Computed values

[Cu(C₁₀H₈N₂)(H₂O)₂]⁺ dissolved in water, distorted tetrahedral, singlet, ligand bound by 2 ring N; ligand, in any protonation state: 2,2′-bipyridine by B3LYP-D4/C-PCM with no outer waters => shortest bond length from Cu to the ligand's ring N 2.060 Å, longest bond length from Cu to the ligand's ring N 2.068 Å, shortest Cu–OH2 bond length 2.143 Å, length of the longest copper–water bond 2.169 Å